## tetragonal Ni$_2$PtW (I$\bar{4}$m2)
PET-OMat-S (machine-learned potential) results
single-crystal elastic constant C44: 114.6 GPa
Poisson's ratio (Hill): 0.353
polycrystalline longitudinal elastic wave velocity v$_l$: 4.798 km/s
polycrystalline shear wave velocity: 2.285 km/s
Debye characteristic temperature from elastic data: 324.4 K

## AgSi2P3 (Imm2)
r2SCAN results
cell volume per atom: 19 Å³ per atom

## 10H-SiC (P3m1)
PBE0-1/3 results
theoretical bandgap energy: 4.3 eV
expt.: SiC (α, P63mc): band gap 3.0 eV (300 K, indirect)

## orthorhombic W$_2$VTiN$_4$ (Pmm2)
r2SCAN results
intrinsic resistivity at 300 K: 45 μΩ·cm

## CaSnSSe (Pmm2)
WC results
remark: doubtful
cell volume per atom: 25 Å³ per atom

## Rb2Be2BrCl5 (Cm)
AM05 results
remark: doubtful: it includes the strain energy of another functional's geometry
ΔH$_{mix}$ relative to RbBeCl$_3$ (Cmc21) and RbBeBr$_3$ (Cmc21): 3.231 meV/atom

## TaWGeSi3 (P4mm)
PBEsol results
single-crystal elastic constant C33: 456.6 GPa
single-crystal elastic constant C44: 201.1 GPa
Poisson's ratio (Hill): 0.175
polycrystalline longitudinal elastic wave velocity v$_l$: 6.473 km/s
polycrystalline shear wave velocity: 4.062 km/s
Debye characteristic temperature from elastic data: 549.4 K

## hexagonal MnCd$_2$S$_3$ (P6$_3$mc), on the lattice of Cd2ZnS3
PBEsol+DMFT results
maximum PM-phase persistent d-shell moment: 4.796 μB
maximum short-time (τ = 0) d-shell moment: 4.817 μB

## WC-type MoN (P-6m2), +2.25% shear strain between [1-100] and [11-20]
HSE06 results
lowest optical phonon frequency at Γ (imaginary shown as negative): 513.6 cm⁻¹

## Fe2AgAl3 (P4/mmm)
HSE06 results
remark: doubtful
cell volume per atom: 13 Å³ per atom

## tetragonal GeSi$_3$ (P$\bar{4}$m2), at 3 GPa
PBEsol results
lowest optical phonon frequency at Γ (imaginary shown as negative): 102.8 cm⁻¹

## orthorhombic AgNb$_5$ (Cmmm), +3% uniaxial strain along [100], other dimensions held
r2SCAN results
lowest optical phonon frequency at Γ (imaginary shown as negative): 89.89 cm⁻¹

## rhombohedral Mg$_3$N$_2$ (R$\bar{3}$c), +1% uniaxial strain along [0001]
PET-MAD-S 1.6+D3(BJ) (machine-learned potential) results
elastic strain energy: 0.674 meV/atom
uniaxial tensile stress (negative in compression): 1.871 GPa

## ScO2 (C2/m), +1.5% uniaxial strain along [100]
r²SCAN0 results
theoretical lowest direct bandgap: 6.530 eV

## tetragonal RuY$_2$Ca (P4/mmm)
optB88-vdW results
cell volume per atom: 28 Å³ per atom

## GeSi2 (P-3m1), +1.5% biaxial strain in the (0001) plane
HSE12 results
theoretical lowest direct bandgap: 1.785 eV

## tetragonal Y$_2$La$_3$Mg (P4/mmm), +0.75% uniaxial strain along [110]
OFR2 results
D(E) averaged from about 0.2 eV below to about 0.2 eV above E$_F$: 1.466 states/eV per atom
elastic strain energy: 0.126 meV/atom
uniaxial tensile stress (negative in compression): 0.158 GPa

## cubic Cd$_3$MgO$_4$ (P$\bar{4}$3m), +1.5% uniaxial strain along [110], other dimensions held
HSE06 results
theoretical bandgap energy: 1.8 eV

## orthorhombic ZnCaO$_2$ (Pnma)
r²SCAN+D3(BJ) results
cell volume per atom: 12 Å³ per atom

## CdZn3O4 (R3m)
Hartree-Fock results
lowest optical phonon frequency at Γ (imaginary shown as negative): 55.78 cm⁻¹

## rhombohedral SrLi$_2$Na$_2$P$_2$ (R$\bar{3}$m)
PBEsol results
remark: without LO-TO splitting
highest phonon wavenumber at q = 0 (without LO–TO splitting): 385 cm⁻¹

## SbO2F (Cc)
rVV10 results
average Sb-site bond length (4 nearest neighbors): 1.955 angstrom

## tetragonal Cd$_2$GeSiBi$_4$ (I$\bar{4}$)
PBEsol results
single-crystal elastic constant C33: 50.59 GPa
single-crystal elastic constant C44: 18.64 GPa
Poisson's ratio (Hill): 0.345
polycrystalline longitudinal elastic wave velocity v$_l$: 2.888 km/s
polycrystalline shear wave velocity: 1.405 km/s
Debye characteristic temperature from elastic data: 145.7 K

## Pb5SnS5Te (P3m1), -3% biaxial strain in the (11-20) plane
LDA results
theoretical bandgap energy: 0.0 eV